Computed values

[r2SCAN] TaN (#189): formation energy per atom = -1.35 eV atom⁻¹; vs measured: TaN (phase not stated): formation enthalpy = -58.2 kcal/mol, or -1.26 eV/atom (298 K)
[PET-MAD-S 1.6 (machine-learned potential)] ScInN2 (#156): formation energy per atom = -1.02 eV atom⁻¹
[r2SCAN] Li5Zn2 (#166): formation energy per atom = -0.10 eV atom⁻¹
[PET-MAD-S 1.6 (machine-learned potential)] Ta2NbN3 (#187): formation energy per atom = -1.36 eV atom⁻¹
[PET-MAD-S 1.6 (machine-learned potential)] Li2CN2 (I4/mmm): formation energy per atom = -0.82 eV atom⁻¹
[r2SCAN] Zr2Ir (#140): formation energy per atom = -0.74 eV atom⁻¹
[r2SCAN] phi-AgIn2 (#140): formation energy per atom = -0.04 eV atom⁻¹
[r2SCAN] RbLaS2 (#166) (remark: doubtful: it includes the strain energy of another functional's geometry): formation energy per atom = -2.20 eV atom⁻¹